r2SCAN gives BaSrZr$_{2}$O$_{6}$ (No. 38) a calculated lowest direct band-gap energy E$_{dir}$ of 3.976 eV.

WC gives zinc-blende GaP (F-43m) a calculated lowest direct band-gap energy E$_{dir}$ of 1.762 eV. Measurements on it find a smallest direct gap of 2.89 eV (zincblende, 0 K).